formula & symmetry & theory & result \\
\hline
orthorhombic In$_{5}$Pt$_{2}$Ca & Immm & r2SCAN & N(E$_{F}$) 0.29 per eV per atom \\
trigonal UK$_{3}$Ge$_{2}$O$_{8}$ & P$\bar{3}$m1 & r²SCAN+U & spacing between the uppermost valence band and the next one of like spin 0.00 eV \\